{"compound": "Ru (0001), bare", "system": "reaction Ru(tmm)(CO)3 → C7H5O3Ru* + H* (by C-H scission; Ru(tmm)(CO)3 = tricarbonyl(trimethylenemethane)ruthenium) at a full inhibitor layer of (tert-butyl)(dimethylamino)dimethylsilane (bound by SiMe2(tBu)(NMe2) → SiC8H20N* + ½ H2; 1.9 per nm²), 1.57 nm² cell, gas at 10 Pa", "method": "transition-state theory on rev-vdW-DF2//r²SCAN+rVV10", "remark": "not checked against measurements; an unconfirmed saddle; the inhibitors move aside, over an unknown barrier; with estimated vibrations", "E_a(from adsorbed state, 250 °C) in the Arrhenius rate law [eV]": 1.53, "log10 of the rate constant from the adsorbed state in s⁻¹ at 250 °C": -2.3, "log10 of the backward rate constant (s⁻¹) at 250 °C": 3.5, "log10 of the fraction of impinging molecules that react at 250 °C": -15.7}
{"compound": "amorphous HfO₂ film surface with an areal OH density of 6.7/nm²", "system": "reaction InCp → In* + C5H5* (InCp = (cyclopentadienyl)indium), 1.19 nm² cell", "method": "r²SCAN+rVV10", "remark": "one patch of a glass that a learned potential made", "d(In–O) of the new bond in the product [Å]": 2.27, "d(C–Hf) of the new bond in the product [Å]": 2.52}
{"compound": "amorphous Al2O3 with 7.2 OH per nm²", "system": "reaction MoCl5 → MoCl4* + Cl* at a full inhibitor layer of (dimethylamino)dimethyl(3,3,3-trifluoropropyl)silane (bound by SiMe2(C2H4CF3)(NMe2) + H* → SiC5H10F3* + C2H7N; 1.8 per nm²), 1.11 nm² cell", "method": "r²SCAN+rVV10", "remark": "not checked against measurements; an unconfirmed saddle; one patch of a glass that a learned potential made; other bonds change too; the slab has a lower form", "E_TS relative to the separated reactants [eV]": -0.02, "E_TS − E_IS, with the adsorbed state as initial state (IS) [eV]": 0.83, "inhibitor-induced shift in transition-state energy (inhibited minus uninhibited surface, each at its best site) [eV]": 1.74}
{"compound": "bare TiN(100)", "system": "bis(ethylcyclopentadienyl)manganese adsorbed, 1.16 nm² cell, gas at 10 Pa", "method": "transition-state theory on r²SCAN+rVV10", "remark": "not checked against measurements; crowded by its periodic images; the adsorbed molecule has a nearly broken bond; the gas's spin state is unsure", "log10 θ_eq of the intact molecule at 250 °C, neglecting reactions": -0.1}
{"compound": "wurtzite CoO(0001) with 5.7 bridging OH per nm² (a model of cobalt's native oxide)", "system": "reaction O-H* + MoO2Cl2 → O-MoO2Cl* + HCl at a full inhibitor layer of butylphosphonic acid (bound by BuPO3H2 → PC4H10O3* + H*; 2.8 per nm²), 1.40 nm² cell", "method": "r²SCAN+rVV10", "remark": "an unconfirmed saddle; its electronic state is in doubt", "H–Cl distance of the forming or breaking bond in the activated complex [Å]": 1.77, "Mo–O distance of the forming or breaking bond in the activated complex [Å]": 2.14, "O–H distance of the forming or breaking bond in the activated complex [Å]": 1.04, "Mo–Cl distance of the forming or breaking bond in the activated complex [Å]": 3.46}
{"compound": "a-SiO₂ at 4.1 OH nm⁻² with surface-bound O-Mo(PhEt)(PhEt·H)* from the bis(ethylbenzene)molybdenum + O-H* step that moves H onto a PhEt ring", "system": "reaction Mo(PhEt)(PhEt·H)* + H2 → MoH(PhEt)(PhEt·H)* + H* (with that H on an atom that held the fragment, and then MoC16H22 leaves to the gas), 1.45 nm² cell", "method": "optB88-vdW//r²SCAN+rVV10", "remark": "not checked against measurements; one patch of a glass that a learned potential made; the precursor's own reaction is doubtful; the slab has a lower form", "reaction energy to the adsorbed products, relative to the separated reactants [eV]": 0.01, "ΔE, separated reactants → separated products [eV]": 1.66, "energy of desorption of the volatile product [eV]": 1.65}
{"compound": "H-passivated Si(110) with a single H bonded to every outermost Si atom", "system": "reaction GeCl4 → GeCl3* + Cl* (opening one of the surface's Si-Si bonds), 1.25 nm² cell, gas at 10 Pa", "method": "transition-state theory on rev-vdW-DF2//r²SCAN+rVV10", "remark": "this method missed its lab check on sticking probabilities; a lower path may exist; a structure isn't fully relaxed; with estimated vibrations", "lg(r_net / s⁻¹) per site, competing pathways excluded, T = 150 °C": -28.9, "lg(r_net / s⁻¹) per site, competing pathways excluded, T = 250 °C": -23.3, "lg(r_net / s⁻¹) per site, competing pathways excluded, T = 350 °C": -19.5, "lg(r_net / s⁻¹) per site, competing pathways excluded, T = 450 °C": -17.1}
{"compound": "W (110), bare", "system": "tetrakis(dimethylamido)hafnium adsorbed on a full inhibitor layer of butanethiol (bound by BuSH → C4H9S* + ½ H2; 6.1 per nm²), 1.48 nm² cell", "method": "rev-vdW-DF2//r²SCAN+rVV10", "remark": "not checked against measurements", "non-dissociative adsorption energy (negative if bound) [eV]": -0.42}
{"compound": "a-Si₃N₄ with chemisorbed WF₅ (NH₂: 4.3 nm⁻², NH: 4.3 nm⁻², formed via N-H* + WF₆ → N-WF₅* + HF)", "system": "reaction WF5* + H2 → WHF4* + HF, 1.16 nm² cell, gas at 10 Pa", "method": "transition-state theory on rev-vdW-DF2//r²SCAN+rVV10", "remark": "not checked against measurements; its edge-sharing tetrahedra may be unusually reactive; one patch of a glass that a learned potential made; the precursor's own reaction is doubtful; the slab has a lower form", "E_a(from adsorbed state, 250 °C) in the Arrhenius rate law [eV]": 1.30, "log10 of the rate constant from the adsorbed state in s⁻¹ at 250 °C": -0.7, "log10 of the backward rate constant (s⁻¹) at 250 °C": 10.7, "E_a for desorption of the gaseous product (Arrhenius, 250 °C) [eV]": 0.56, "lg(k_des/s⁻¹) for gaseous product desorption, T = 250 °C": 9.6, "log10 of the fraction of impinging molecules that react at 250 °C": -14.8}
{"compound": "amorphous WO₃ with an OH density of 4.1 nm⁻², as a model of native W oxide", "system": "reaction C5H13O3Si* + H2 → C5H14O3Si + H* at a full inhibitor layer of trimethoxy(propyl)silane (bound by Si(nPr)(OMe)3 + H* → SiC5H13O2* + CH4O; 2.0 per nm²), 1.46 nm² cell, gas at 10 Pa", "method": "transition-state theory on optB88-vdW//r²SCAN+rVV10", "remark": "r2SCAN+rVV10 missed its lab check on layers' densities and losses; one patch of a glass that a learned potential made; the adsorbed and transition states count from slightly different forms of the surface; the reference surface relaxed to a lower form", "E_a(from adsorbed state, 250 °C) in the Arrhenius rate law [eV]": 2.09, "log10 of the rate constant from the adsorbed state in s⁻¹ at 250 °C": -10.2}
{"compound": "Cu (111), bare", "system": "tris(tert-butoxy)(hydroxy)silane adsorbed on a full inhibitor layer of butanethiol (bound by BuSH → C4H9S* + ½ H2; 6.1 per nm²), less one molecule per cell,, 1.48 nm² cell, gas at 10 Pa", "method": "transition-state theory on rev-vdW-DF2//r²SCAN+rVV10", "remark": "not checked against measurements; with estimated vibrations", "log10 θ_eq of the intact molecule at 250 °C, neglecting reactions": -11.2}
{"compound": "Mo (110), bare", "system": "reaction MoF6 → MoF4* + F* + F* at a full inhibitor layer of pyridine (bound by pyridine → C5H4N* + ½ H2; 4.6 per nm²), 1.54 nm² cell, gas at 10 Pa", "method": "transition-state theory on optB88-vdW//r²SCAN+rVV10", "remark": "not checked against measurements; each molecule is taken to wait as the bound ion; from a constrained structure, not a true saddle; the inhibitors move aside, over an unknown barrier; the top may be a constrained point on the way into the layer; with estimated vibrations", "log10 of the backward rate constant (s⁻¹) at 400 °C": 8.8}